DFT results

Ba₂GaO₃Br (space group P4/nmm) by MACE-MPA-0 (machine-learned potential) (remark: without LO-TO splitting) => highest Γ-point phonon frequency 560 cm^-1
C10H4Cl5NO2S (space group P-1) by HSE06+D3(BJ) (remark: without LO-TO splitting) => highest Γ-point phonon frequency 3233 cm^-1